DFT results

Calculations on [Ce(OH)(H2O)7]2+ in water (dodecahedral, doublet) with B3LYP-D4/C-PCM with no outer waters yield a Ce–O(hydroxo) bond length of 2.184 Å, a distance from Ce to the nearest coordinated water oxygen of 2.591 Å and a d_max(Ce–OH2) of 2.712 Å.
Calculations on [Ce(OH)4(H2O)2] dissolved in water (singlet with a distorted octahedral ligand arrangement) with B3LYP-D4/C-PCM with no outer waters yield a Ce–O(hydroxo) bond length of 2.182 Å, a distance from Ce to the nearest coordinated water oxygen of 2.611 Å and a d_max(Ce–OH2) of 2.617 Å.